IrRh₅Co₄ (#65) by PET-OMat-S (machine-learned potential) (remark: not the ground state) → bulk elastic modulus 148 GPa
Hf₃Zr₃AuSn (#146) by PET-OMat-S (machine-learned potential) → bulk elastic modulus 113 GPa